DFT results

cubic Al1 Mo1 Ru2 (Fm-3m), substitutional Si on the Al site (Si_{Al}), 1 in 8 | MACE-MPA-0 (machine-learned potential) | energy of substitution 0.66 eV
orthorhombic Al1 B2 In1 P4 (Amm2), substitutional Si on the Al site (Si_{Al}) (site 1 of 2), 1 in 4 | r2SCAN+rVV10 | energy of substitution 1.51 eV
Ca3VCAs2 (P-6m2), Lu substituting for V, 1 in 4 | MACE-MPA-0 (machine-learned potential) | energy of substitution -2.22 eV
monoclinic Ba1 Si4 Sr1 (P2/m), substitutional K on the Ba site (K_{Ba}), 1 in 4 | PET-OMAD-S (machine-learned potential) | energy of substitution 1.23 eV
orthorhombic Ag1 Cu5 Sn2 (Amm2), substitutional Li on the Cu site (Li_{Cu}) (site 1 of 3), 1 in 20 | SevenNet-0 (machine-learned potential) | energy of substitution -0.73 eV
trigonal Al2 Ga1 P3 (P3m1), substitutional Si on the Al site (Si_{Al}) (site 2 of 2), 1 in 8 | SevenNet-0 (machine-learned potential) | energy of substitution 1.09 eV
Ti3AlC (R-3m), B substituting for C, 1 in 7 | DFT-PBEsol | energy of substitution 1.16 eV
A15 V3Si (Pm-3n), Hf substituting for V, 1 in 24 | PET-MAD-S 1.6 (machine-learned potential) | energy of substitution 1.00 eV
Al5P4As (R3m), S substituting for P (site 1 of 4), 1 in 12 | DFT (LDA) (remark: doubtful) | energy of substitution 0.12 eV
monoclinic Hf1 O4 Zr1 (P2_1), substitutional Sc on the Zr site (Sc_{Zr}), 1 in 4 | DFT-PBE | energy of substitution 2.45 eV
rhombohedral Ge3 Si1 (R3m), substitutional Al on the Ge site (Al_{Ge}) (next to 4 Ge), 1 in 21 | PET-MAD-S 1.6 (machine-learned potential) | energy of substitution 0.02 eV
trigonal Al1 As2 Ga3 N2 (P3m1), substitutional Mg on the Al site (Mg_{Al}), 1 in 4 | DFT-PBE | energy of substitution 0.74 eV